{"formula": "Ta2InSnS4", "sg": "P-6m2", "xc": "LDA", "N(E) within ~0.4 eV of EF [states/eV per atom]": 0.341}
{"formula": "O4TiZr", "sg": "P-4m2, #115", "xc": "r2SCAN", "atomic volume [Å^3/atom]": 10.6}
{"formula": "Ca3F3P", "sg": "Pm-3m, #221", "xc": "SevenNet-0 (machine-learned potential)", "remark": "without LO-TO splitting", "top zone-centre optical mode [cm^-1]": 388}
{"formula": "FeLa2O6Sc", "sg": "R-3, #148", "xc": "PBE", "atomic volume [Å^3/atom]": 12.6}
{"formula": "rock-salt ScAs", "sg": "Fm-3m", "xc": "PBE", "crystallographic density Dx [g/cc]": 4.814, "average nearest-neighbor distance [Å]": 2.745, "unit-cell parameter a [Å]": 5.489, "average distance from the As site to its 6 nearest neighbors [Å]": 2.745, "experiment": "a = 5.487 Å (NaCl type)"}
{"formula": "Cu5NiSn2", "sg": "Amm2, #38", "case": "biaxially strained by -2% in the (010) plane", "xc": "LDA", "N(E) within ~0.2 eV of EF [states/eV per atom]": 0.374, "mean biaxial stress (tension positive) [GPa]": -3.821}
{"formula": "K4NiO6V2", "sg": "C2/m, #12", "xc": "PBE+U", "formation energy per atom [eV per atom]": -1.75}
{"formula": "F5Li3Na2", "sg": "I4/mmm, #139", "case": "biaxially strained by +1.5% in the (001) plane", "xc": "PW91", "average electron effective mass [m_0]": 0.78}
{"formula": "YTaO4 (yttrium orthotantalate)", "sg": "P-4m2, #115", "xc": "HSE06@PBE", "calculated Eg [eV]": 4.36, "experiment": "YTaO4 (phase not stated): optical gap 5.0 eV (luminescence excitation spectrum)"}
{"formula": "FeCo2NiB2", "sg": "Cm", "case": "+1% biaxial strain in the (010) plane", "xc": "PBEsol", "N(E) within ~0.2 eV of EF [states/eV per atom]": 1.092, "spin polarization around the Fermi energy [%]": -46.58, "highest spin magnetic moment among all atomic sites [Bohr magnetons]": 1.928, "E_strain [meV/atom]": 2.199, "mean biaxial stress (tension positive) [GPa]": 3.858}
{"formula": "Ge4SSe2Te", "sg": "Pm", "case": "+1% uniaxial strain along [010]", "xc": "HSE06@PBE", "calculated direct gap Eg,dir [eV]": 0.849}
{"formula": "MgZn", "sg": "Pm-3m, #221", "case": "under 7.5 GPa pressure", "xc": "LDA", "remark": "without LO-TO splitting", "top zone-centre optical mode [cm^-1]": 274}
{"formula": "C3Si5", "sg": "P-43m, #215", "case": "biaxially strained by +3% in the (001) plane", "xc": "PBE", "minimum optical phonon frequency ω_min at the Γ point (imaginary modes negative) [cm^-1]": 246.5}
{"formula": "Ca2Cl2Cu3O4", "sg": "I4/mmm, #139", "xc": "SevenNet-0 (machine-learned potential)", "atomic volume [Å^3/atom]": 16.0}
{"formula": "Al2CoNi", "sg": "P2/m, #10", "xc": "MACE-MPA-0 (machine-learned potential)", "formation energy per atom [eV per atom]": -0.33}
{"formula": "cubic SrRuO3", "sg": "Pm-3m", "xc": "r2SCAN", "remark": "doubtful", "highest spin magnetic moment among all atomic sites [Bohr magnetons]": 1.605, "experiment": "SrRuO3 (perovskite, Pnma): ordered moment 1.4 μB (for Ru, neutron diffraction)"}